{"formula": "W2FePt9", "sg": "P4/mmm", "xc": "PBEsol", "volume per atom [Å^3/atom]": 14.9}
{"formula": "Au4Ge", "sg": "I4/m", "xc": "AM05", "remark": "doubtful: it includes the strain energy of another functional's geometry", "formation enthalpy [eV per atom]": 0.03}
{"formula": "rhombohedral Ba-Ca-Cu-Ga compound BaCa2Cu2Ga2", "sg": "R-3m", "xc": "r²SCAN", "theoretical density [g/cc]": 4.283, "average nearest-neighbor distance [Å]": 2.816, "a-axis lattice constant [Å]": 4.378, "unit-cell parameter c [Å]": 33.92, "mean bond length between the Cu site and its 3 nearest neighbours [Å]": 2.528}
{"formula": "trigonal barium nickel silver silicide Ba2NiAg3Si2", "sg": "P3m1", "xc": "PBEsol", "bulk elastic modulus [GPa]": 59}
{"formula": "monoclinic BiCu2LaO2Te2", "sg": "Cm", "xc": "SevenNet-0 (machine-learned potential)", "highest Γ-point phonon frequency of the simulation cell [cm⁻¹]": 404.7, "energy relative to the P4mm ordering [meV per atom]": -2.638}
{"formula": "rhombohedral MgLaPO", "sg": "R-3m", "xc": "r²SCAN", "volume per atom [Å^3/atom]": 19.8}
{"formula": "rhombohedral silver gallium sulfide AgGaS2", "sg": "R-3m", "case": "shear strain of +2.25% between the [11-20] and [1-100] directions", "xc": "optB88-vdW", "remark": "doubtful", "reciprocal of the direction-averaged inverse hole effective mass [mₑ]": 0.602}
{"formula": "tetragonal zirconium ruthenium germanide Zr2RuGe2", "sg": "P4/mbm", "case": "uniaxially strained by +1% along [110], zero transverse strain", "xc": "r²SCAN", "D(E) averaged from about 0.2 eV below to about 0.2 eV above EF [states/eV per atom]": 0.317, "strain energy Es [meV per atom]": 1.697, "uniaxial tensile stress (negative in compression) [GPa]": 3.062}